DFT results

When GeTiO₃ [#99] is calculated with HSE06, the theoretical Eg is 3.05 eV.

We ran PBE+D3(BJ) on InGaSeTe [#156] and found that its hole effective mass (harmonic mean over directions) is 0.120 mₑ.

When Hf₂ZrTiO₈ [#12] ((001)-plane biaxial strain: -1.5%) is calculated with r2SCAN, the theoretical Eg is 2.95 eV.

We ran MACE-MPA-0+D3(BJ) (machine-learned potential) on ScAl5N6 [R32] and found that its E_form is -1.49 eV/atom.